{"compound": "gaseous PtCl2(tmeda)", "system": "name: dichloro(tetramethylethylenediamine)platinum", "method": "ωB97X-D3(BJ)", "zero point energy (ZPE) [eV]": 6.338}
{"compound": "gaseous V(NtBu)I3", "system": "name: (tert-butylimido)triiodovanadium", "method": "ωB97X-D3(BJ)", "zero point energy (ZPE) [eV]": 3.551}
{"compound": "gaseous Mo(vtms)(CO)5⁻", "system": "doublet, in loosely held pieces, anion of: pentacarbonyl(vinyltrimethylsilane)molybdenum", "method": "ωB97X-D3(BJ)", "zero point energy (ZPE) [eV]": 5.304}
{"compound": "gaseous Pt(OH)(hfac)⁻", "system": "doublet, anion of: (hexafluoroacetylacetonato)(hydroxo)platinum", "method": "ωB97X-D3(BJ)", "zero point energy (ZPE) [eV]": 2.164}
{"compound": "gaseous LaEt2(OH)⁻", "system": "doublet, anion of: diethyl(hydroxo)lanthanum", "method": "ωB97X-D3(BJ)", "zero point energy (ZPE) [eV]": 3.702}
{"compound": "gaseous Mn(OH)(acac)⁻", "system": "quintet, anion of: (acetylacetonato)(hydroxo)manganese", "method": "ωB97X-D3(BJ)", "zero point energy (ZPE) [eV]": 3.327}
{"compound": "gaseous PtCp2", "system": "name: bis(cyclopentadienyl)platinum", "method": "ωB97X-D3(BJ)", "zero point energy (ZPE) [eV]": 4.587}
{"compound": "gaseous Te(NH2)(NHtBu)", "system": "name: amido(tert-butylamido)tellurium", "method": "ωB97X-D3(BJ)", "zero point energy (ZPE) [eV]": 4.491}
{"compound": "gaseous YEt2(NH2)⁺", "system": "doublet, rearranged, cation of: amidodiethylyttrium", "method": "ωB97X-D3(BJ)", "zero point energy (ZPE) [eV]": 4.052}
{"compound": "gaseous YH(NEtMe)2", "system": "name: bis(ethylmethylamido)hydridoyttrium", "method": "ωB97X-D3(BJ)", "zero point energy (ZPE) [eV]": 6.121}
{"compound": "gaseous Hf(NMe2)3(O2CH)⁺", "system": "doublet, cation of: tris(dimethylamido)(formato)hafnium", "method": "ωB97X-D3(BJ)", "zero point energy (ZPE) [eV]": 7.330}
{"compound": "gaseous YCl2(OSiMe3)⁺", "system": "doublet, cation of: dichloro(trimethylsiloxo)yttrium", "method": "ωB97X-D3(BJ)", "zero point energy (ZPE) [eV]": 3.143}
{"compound": "gaseous CoCp(C2Me2)⁻", "system": "doublet, anion of: (2-butyne)(cyclopentadienyl)cobalt", "method": "ωB97X-D3(BJ)", "zero point energy (ZPE) [eV]": 4.584}
{"compound": "gaseous ScEt3⁻", "system": "doublet, rearranged, anion of: triethylscandium", "method": "ωB97X-D3(BJ)", "zero point energy (ZPE) [eV]": 5.112}
{"compound": "gaseous SbH2(NHtBu)⁻", "system": "doublet, anion of: (tert-butylamido)dihydridoantimony", "method": "ωB97X-D3(BJ)", "remark": "the ion is at best metastable", "zero point energy (ZPE) [eV]": 4.040}
{"compound": "gaseous TaO(OH)(OtBu)2⁻", "system": "doublet, in loosely held pieces, anion of: bis(tert-butoxo)(hydroxo)oxotantalum", "method": "ωB97X-D3(BJ)", "remark": "the ion is at best metastable", "zero point energy (ZPE) [eV]": 7.142}
{"compound": "gaseous Zr(NHtBu)(OMe)3", "system": "name: (tert-butylamido)trimethoxozirconium", "method": "ωB97X-D3(BJ)", "zero point energy (ZPE) [eV]": 7.147}